crystal; space group; functional; volumetric mass density [g/cm3]; energy above the lowest-energy combination of other phases [meV/atom]; lab value
PtBr2; C2/m; rev-vdW-DF2; 7.23; 82; PtBr2 (phase not stated): density 6.65 g/cm³ (298 K)